C7H10Se5 in #1 was studied in DFT-LDA, where its mh* (harmonic average over directions) equals 2.006 m_0. Br6 Cs1 I1 in #148 was studied in MS1 (remark: doubtful), where its mh* (harmonic average over directions) equals 1.498 m_0. Al5 As1 Ga1 Sb5 in #1 was studied in DFT (PBEsol), where its mh* (harmonic average over directions) equals 0.170 m_0, its G_VRH equals 30.76 GPa, its modulus of elasticity (Hill average) equals 78.01 GPa, its Poisson's ratio (Hill) equals 0.268 and its Vickers hardness (empirical model) equals 4.645 GPa. Within DFT (r2SCAN), As2 Ge2 Mg2 P1 Sb1 in #1 is found to have a mh* (harmonic average over directions) of 0.195 m_0. Fr2 H4 Ni1 in #139 (at 4.5 GPa) was studied in DFT-LDA (remark: doubtful), where its mh* (harmonic average over directions) equals 5.009 m_0. Ba1 O6 Sr1 Zr2 in #44 (uniaxial ε_[100] = +2%, ε⊥ = 0) was studied in DFT (r2SCAN) (remark: doubtful), where its mh* (harmonic average over directions) equals 2.398 m_0. Within AK13, Hg1 Mg2 Te5 Zn2 in #160 is found to have a mh* (harmonic average over directions) of 0.397 m_0. Ba2 Co1 O2 S2 Zn1 in #156 (+3.6% (0001) biaxial strain, out-of-plane dimension fixed) was studied in DFT (r2SCAN), where its mh* (harmonic average over directions) equals 3.750 m_0, its largest local magnetic moment (spin contribution) equals 2.529 Bohr magnetons, its strain energy Es equals 22.27 meV per atom and its average in-plane normal stress (+ tensile, − compressive) equals 4.497 GPa. Within r²SCAN+rVV10, SrGe2I6 in C2/m (+1% biaxial strain in the (001) plane) (remark: doubtful) is found to have a mh* (harmonic average over directions) of 0.861 m_0. Within r²SCAN+D3(BJ), LuHBrI in P3m1 is found to have a mh* (harmonic average over directions) of 1.096 m_0 and a total energy minus that of the P-3m1 configuration in which 10% of pairs are unlike of 0.051 meV per atom. Within DFT (PBEsol), Ba2ZrPbO6 in P4/mmm (remark: doubtful) is found to have a mh* (harmonic average over directions) of 1.023 m_0. Within HLE17, Al1 As1 In1 P1 in #156 is found to have a mh* (harmonic average over directions) of 0.231 m_0. Within DFT (r2SCAN), Ag1 F4 La1 in #123 (remark: doubtful) is found to have a mh* (harmonic average over directions) of 7.113 m_0. As4 Mg2 Si1 Sn1 in #82 (biaxially strained by +1% in the (100) plane) was studied in BLYP+D3(BJ), where its mh* (harmonic average over directions) equals 0.223 m_0. Within TPSS, Mg2 O4 Pb1 in #12 (remark: doubtful) is found to have a mh* (harmonic average over directions) of 2.550 m_0. Within hybrid DFT (HSE06), K2 Li4 O6 U1 in #164 (remark: doubtful) is found to have a mh* (harmonic average over directions) of 2.352 m_0. S3 Se3 Sn2 Ti1 in #146 was studied in r²SCAN+D3(BJ) (remark: doubtful: the gap is so narrow that the bands may be inverted), where its mh* (harmonic average over directions) equals 0.459 m_0. C16H6F4N2O2 in P21/c (at 2 GPa) was studied in HISS (remark: doubtful), where its mh* (harmonic average over directions) equals 3.736 m_0. Ge7 Se6 Te1 in #12 was studied in hybrid DFT (HSE06) (remark: doubtful: the gap is so narrow that the bands may be inverted), where its mh* (harmonic average over directions) equals 0.043 m_0. C2H6N4Se2 in #14 (biaxially strained by +0.5% in the (001) plane) was studied in DFT-LDA, where its mh* (harmonic average over directions) equals 1.389 m_0. Hg3 Mg5 S7 Se1 in #156 (biaxially strained by -1% in the (0001) plane) was studied in DFT (r2SCAN), where its mh* (harmonic average over directions) equals 0.487 m_0, its strain energy Es equals 1.490 meV per atom and its average in-plane normal stress (+ tensile, − compressive) equals -0.961 GPa. InRhF6 in R-3 was studied in mBEEF, where its mh* (harmonic average over directions) equals 5.608 m_0. Within rVV10, SrGe3Te4 in Pm is found to have a mh* (harmonic average over directions) of 0.260 m_0 and a median of the optical transition energies of 2.037 eV. Al1 Nb1 O6 Pb2 in #38 was studied in AM05, where its mh* (harmonic average over directions) equals 0.488 m_0. lithium cyanamide in #139 (biaxially strained by +1% in the (001) plane) was studied in DFT (r2SCAN), where its mh* (harmonic average over directions) equals 1.162 m_0, its strain energy Es equals 0.501 meV per atom and its average in-plane normal stress (+ tensile, − compressive) equals 0.716 GPa. Mg2 Pb1 Se2 Sn1 Te2 in #156 (biaxially strained by -2% in the (0001) plane) was studied in WC, where its mh* (harmonic average over directions) equals 0.562 m_0, its strain energy Es equals 5.365 meV per atom and its average in-plane normal stress (+ tensile, − compressive) equals -1.408 GPa. Cl1 H1 S1 Ti1 in #160 (biaxially strained by +0.8% in the (0001) plane) was studied in r²SCAN+D3(BJ), where its mh* (harmonic average over directions) equals 1.146 m_0, its strain energy Es equals 1.412 meV per atom and its average in-plane normal stress (+ tensile, − compressive) equals 1.915 GPa. O3 S1 Sn1 in #11 (cell parameters taken from PbSO3) was studied in DFT (r2SCAN), where its mh* (harmonic average over directions) equals 1.327 m_0. Within r²SCAN+rVV10, P1 Se1 Sn1 in #52 is found to have a mh* (harmonic average over directions) of 0.516 m_0. Within DFT (r2SCAN), Bi2TeO6 in Cmce (at 6 GPa) is found to have a mh* (harmonic average over directions) of 3.229 m_0 and a median of the optical transition energies of 7.621 eV. Within r²SCAN+rVV10, Mg1 O6 Sn5 in #99 is found to have a mh* (harmonic average over directions) of 1.335 m_0. Within AK13, Ga4 S1 Se3 in #186 is found to have a mh* (harmonic average over directions) of 0.614 m_0.